{"formula": "ScLiTeSe", "sg": "#156", "xc": "r2SCAN+rVV10", "n(Sc 3d) per atom summed over filled states": 1.6, "n(Te 5s) per atom summed over filled states": 1.7, "VBM-referenced center of mass of the occupied Te 5s partial DOS [eV]": -10.75, "n(Te 5p) per atom summed over filled states": 4.9, "VBM-referenced center of mass of the occupied Te 5p partial DOS [eV]": -2.28, "n(Se 4p) per atom summed over filled states": 4.9}
{"formula": "strontium calcium zinc silicide (SrCaZn2Si2)", "sg": "#164", "xc": "r²SCAN", "n(Zn 3d) per atom summed over filled states": 10, "EF-referenced center of mass of the occupied Zn 3d partial DOS [eV]": -7.77, "n(Si 3p) per atom summed over filled states": 4.3, "EF-referenced center of mass of the occupied Si 3p partial DOS [eV]": -2.29}